We ran GGA-PBEsol on the 180° DW parallel to (11-20) in R3c LiTaO3 (Y wall, -2% biaxial strain perpendicular to the polar axis) and found that its domain wall width 2ξ from a tanh fit is 2.8 angstrom. When tetragonal BaTiO3 with a 180° domain wall parallel to (110) (with a and b clamped to SrTiO3) is calculated with r²SCAN (remark: the same calculation in r2SCAN+rVV10 missed its lab check), the domain wall width 2ξ from a tanh fit is 3.1 angstrom. We ran GGA-PBEsol on the 180° domain wall on (110) in tetragonal PbTiO3 (at -1% biaxial strain across the polar axis) (remark: the same calculation in r2SCAN+rVV10 missed its lab check) and found that its domain wall width 2ξ from a tanh fit is 2.4 angstrom. When the 180° domain wall on (110) in tetragonal KNbO3 (at -1% biaxial strain across the polar axis) is calculated with GGA-PBEsol (remark: the same calculation in r2SCAN+rVV10 missed its lab check), the domain wall width 2ξ from a tanh fit is 3.0 angstrom. We ran r2SCAN+rVV10 on the 180° DW parallel to (10-10) in R3c LiNbO3 (X-type domain wall, biaxial strain +1% (⊥ c)) and found that its domain wall width 2ξ from a tanh fit is 2.2 angstrom.